First-principles data

crystal, space group, system, method, ΔE_sub [eV]
Ag1 Al2 Cu8 Pt1, P1, "substitutional lithium impurity at the silver site, 1/4 substitution", HSE06, -0.56